First-principles data

## alpha-cristobalite SiO2 (P41212)
hybrid DFT (HSE06) results
length of lattice vector a: 5.069 Å
c: 7.086 Å
theoretical density: 2.192 g/cm³
average distance from each atom to its closest neighbor: 1.609 Å
shortest bond length from Si to its first coordination sphere: 1.609 Å
longest Si bond length in the first coordination shell: 1.609 Å
measured: a = 4.971, c = 6.928 Å (α-cristobalite), density = 2.26 g/cm³ (cristobalite, X-ray density, phase in fly ash sintered at 1200 C, X-ray diffraction)